Computed values

At the hybrid DFT (HSE06) level, SnO (tin monoxide) (P6₃mc) shows a calculated E_g^dir of 2.322 eV. Measurements on SnO (P4/nmm) find a smallest direct gap of 2.27 eV.

According to DFT (r2SCAN), BeZn₂Se₂Te (P3m1) has a calculated E_g^dir of 1.249 eV.

According to hybrid DFT (HSE06), Cu₂CdSiSe₂Te₂ (C2) ([001] axis strained uniaxially by -2%) has a calculated E_g^dir of 1.396 eV, a strain energy of 1.421 meV atom⁻¹ and a uniaxial stress (tension positive) of -0.829 GPa.

According to TASK, Ba₂CaO₃ (P3̄m1) has a calculated E_g^dir of 3.731 eV.

At the r2SCAN0 level, TiSeS₄ (P2/m) (-3.6% (100) biaxial strain, out-of-plane dimension fixed) shows a calculated E_g^dir of 1.798 eV and a median optical transition energy E_med of 4.420 eV.

According to r2SCAN+D3(BJ), In₄Ga₂Te₃Se₃ (P3m1) has a calculated E_g^dir of 0.666 eV.

According to evGW0@PBEsol, Cs₂InBiBr₆ (Fm3̄m) has a calculated E_g^dir of 1.607 eV.

At the hybrid DFT (HSE06) level, Cs8AgAuBr6 (Immm) shows a calculated E_g^dir of 2.771 eV.

At the hybrid DFT (HSE06) level, TlCuTiS3 (P21/m) shows a calculated E_g^dir of 1.245 eV.

At the hybrid DFT (HSE06) level, alpha-zinc pyrovanadate shows a calculated E_g^dir of 4.100 eV.

According to hybrid DFT (HSE06), CdSc₂SnO₆ (R3) ([0001] axis strained uniaxially by -0.5%) has a calculated E_g^dir of 4.300 eV and a median optical transition energy E_med of 9.461 eV.

At the hybrid DFT (HSE06) level, monoclinic gallium(III) sulfide (Cc) (+3.38% shear deformation between [001] and [010]) shows a calculated E_g^dir of 2.980 eV, a hole effective mass (harmonic mean over directions) of 0.992 m0, a strain energy of 2.406 meV atom⁻¹ and a shear stress of 0.945 GPa. In experiments on unstrained Ga2S3 (α, monoclinic, Cc), the optical gap is 3.44 eV.